First-principles data

Hf3Zr3TiN7 [I4mm], C substituting for N (site 5 of 7), 14.3% C / optB86b-vdW / DOS within ~0.4 eV of E_F: 0.333 states/eV per atom
Ga4NP2Sb [Pmm2, #25], neutral Ga monovacancy (V_Ga) (next to 2 N), supercell of 32 atoms / HSE06 / DOS within ~0.4 eV of E_F: 0.077 states/eV per atom